Computed values

Calculations on Pt2NiCuAl6 (P3m1) with vdW-DF2 (remark: doubtful: it includes the strain energy of another functional's geometry) yield an E_f of -0.66 eV/atom.
With DFT (r2SCAN), we obtain for ScHf2Fe9 (R-3m) ((0001) in-plane biaxial strain of +3%) an electronic DOS in a window of about ±0.4 eV centered on the Fermi energy of 0.536 states/eV per atom, a spin polarisation near the Fermi level of -22.82 % and a max. atomic spin moment ms of 2.533 μB.